When neutral Xe in an interstitial position (Xe_i) in ZrPtAl (No. 190) (vs. pure elements, 36 atoms/cell) is calculated with r²SCAN+SOC (remark: doubtful: it includes the strain energy of another functional's geometry), the defect formation energy is 11.01 eV.
When a neutral Zn-site vacancy (VZn) (site 5 of 5) in Sr2PtZn7 (No. 115) (vs. pure elements, 30 atoms/cell) is calculated with GGA-PBEsol, the defect formation energy is 0.59 eV.
When a neutral O-site vacancy (VO) (next to 4 Mg and 2 Mn) in Mg6CrMnO8 (No. 123) (vs. pure elements, 32 atoms/cell) is calculated with OFR2 (remark: doubtful: it includes the strain energy of another functional's geometry), the defect formation energy is 5.61 eV.
When a neutral S vacancy (2-fold site) in Sb2S2Se (C2/m) (30-atom cell, from the pure elements) is calculated with rev-vdW-DF2 (remark: doubtful: it includes the strain energy of another functional's geometry), the defect formation energy is 1.57 eV.
We ran r²SCAN on a neutral Fe-on-Ni antisite defect (FeNi) (14-fold site) in YFe4Ni8 (No. 12) (vs. pure elements, 26 atoms/cell) and found that its defect formation energy is -0.12 eV.
When a neutral Se-site vacancy (VSe) in La2AsSe (No. 141) (vs. pure elements, 32 atoms/cell) is calculated with GGA-PBEsol, the defect formation energy is 4.76 eV.
We ran r²SCAN+rVV10 on a neutral Fe-site vacancy (VFe) (site 3 of 3) in Fe7Ir (No. 139) (supercell of 32 atoms, under iridium-rich conditions) and found that its defect formation energy is 2.25 eV.
We ran PET-OMat-S (machine-learned potential) on a neutral Al-site vacancy (VAl) (site 6 of 7) in Al7P6As (No. 160) (vs. pure elements, 56 atoms/cell) and found that its defect formation energy is 4.81 eV.
When neutral H in an interstitial position (H_i) in Ga2SSe2 (No. 8) (vs. pure elements, 30 atoms/cell) is calculated with MACE-MPA-0 (machine-learned potential), the defect formation energy is -0.15 eV.
When a neutral N-site vacancy (VN) (site 2 of 6) in AlB2N3 (No. 6) (vs. pure elements, 48 atoms/cell) is calculated with SevenNet-0 (machine-learned potential), the defect formation energy is 3.82 eV.
We ran HSE on a neutral Se-site vacancy (v_Se) (site 1 of 5) in a sheet of V2Sn2S3Se5 (vs. pure elements, 36 atoms/cell) (remark: doubtful: it includes the strain energy of another functional's geometry) and found that its defect formation energy is -3.49 eV.
When a neutral Cu-on-Zn antisite defect (CuZn) in NiCuZnAl (No. 99) (vs. pure elements, 32 atoms/cell) is calculated with PET-OMAD-S (machine-learned potential), the defect formation energy is 0.29 eV.
We ran r²SCAN+D3(BJ) on a neutral Bi-site vacancy (VBi) (next to 6 Te) in Bi2Sb4S2Te7 (No. 156) (vs. pure elements, 45 atoms/cell) and found that its defect formation energy is 2.23 eV.
We ran LDA on a neutral Zr-site vacancy (VZr) (4-fold site) in Zr3Ge2 (No. 127) (supercell of 30 atoms, under zirconium-rich conditions) (remark: doubtful: it includes the strain energy of another functional's geometry) and found that its defect formation energy is 3.37 eV.
When a neutral Pt-site vacancy (VPt) in W2RuPt (No. 139) (vs. pure elements, 32 atoms/cell) is calculated with AM05 (remark: doubtful: it includes the strain energy of another functional's geometry), the defect formation energy is 4.88 eV.
When a neutral Cu-site vacancy (VCu) (next to 6 In and 3 Sc) in ScCuIn (No. 157) (vs. pure elements, 27 atoms/cell) is calculated with HSE (remark: doubtful: it includes the strain energy of another functional's geometry), the defect formation energy is 0.37 eV.
When a neutral Hf-site vacancy (v_Hf) in HfZrVS6 (No. 146) (vs. pure elements, 36 atoms/cell) is calculated with SevenNet-l3i5 (machine-learned potential) (remark: doubtful: it includes the strain energy of another functional's geometry), the defect formation energy is 6.82 eV.
When a neutral Se-site vacancy (VSe) (site 2 of 6) in Hf4PtSe6Te4 (No. 156) (vs. pure elements, 45 atoms/cell) is calculated with SevenNet-0 (machine-learned potential) (remark: doubtful: it includes the strain energy of another functional's geometry), the defect formation energy is 2.85 eV.
When a neutral Rh vacancy in Rh2CuAl8 (C2/m) (33-atom cell, from the pure elements) is calculated with r²SCAN, the defect formation energy is 3.79 eV.
When a neutral In-on-As antisite (next to 1 Ga and 3 In) in In3Ga4P4As3 (R3m) (42-atom cell, from the pure elements) is calculated with PET-OMat-S (machine-learned potential), the defect formation energy is 1.96 eV.
We ran r²SCAN on a neutral Al-site vacancy (VAl) in In3AlN2P2 (No. 38) (vs. pure elements, 32 atoms/cell) and found that its defect formation energy is 3.81 eV.
When a neutral He interstitial in Pd7Ag (Fm-3m) (32-atom cell, Pd-rich) is calculated with PET-OMat-S (machine-learned potential), the defect formation energy is 1.98 eV.
When a neutral Sr-site vacancy (VSr) in Ba3Sr (No. 63) (supercell of 32 atoms, under strontium-rich conditions) is calculated with GGA-PBEsol, the defect formation energy is 1.05 eV.
We ran r²SCAN+D3(BJ) on a neutral N interstitial in TiV3C2P2 (P3m1) (32-atom cell, from the pure elements) and found that its defect formation energy is 2.33 eV.
We ran GGA-PBEsol on a neutral Se-site vacancy (VSe) in BaIn2S2Se2 (No. 66) (vs. pure elements, 28 atoms/cell) and found that its defect formation energy is 2.33 eV.
We ran LDA on a neutral Se vacancy (site 2 of 2) in Pb8S4Se3Te (P-1) (32-atom cell, from the pure elements) (remark: doubtful: it includes the strain energy of another functional's geometry) and found that its defect formation energy is 2.63 eV.
We ran r²SCAN on neutral Cu in an interstitial position (Cu_i) in Si4CGe3 (No. 5) (vs. pure elements, 64 atoms/cell) (remark: doubtful) and found that its defect formation energy is 1.77 eV.
We ran SevenNet-l3i5 (machine-learned potential) on a neutral Al-on-Zn antisite in Zn3Al2S5Se (R3) (33-atom cell, from the pure elements) and found that its defect formation energy is -0.23 eV.
When a neutral vanadium-site vacancy (v_V) (site 3 of 4) in Ta3V8Au (No. 156) (vs. pure elements, 36 atoms/cell) is calculated with PET-OMAD-S (machine-learned potential), the defect formation energy is 2.37 eV.
When a neutral Ar interstitial in Y2Pd5Si2 (P4/mmm) (36-atom cell, from the pure elements) is calculated with r²SCAN+SOC, the defect formation energy is 7.83 eV.
When a neutral La-site vacancy (VLa) in La2Cu3PtGe4 (No. 115) (vs. pure elements, 30 atoms/cell) is calculated with GGA-PBEsol, the defect formation energy is 4.77 eV.
When a neutral O-site vacancy (VO) (next to 3 Cd and 1 In) in CuCd6InO8 (No. 111) (vs. pure elements, 32 atoms/cell) is calculated with MACE-MPA-0 (machine-learned potential), the defect formation energy is 2.86 eV.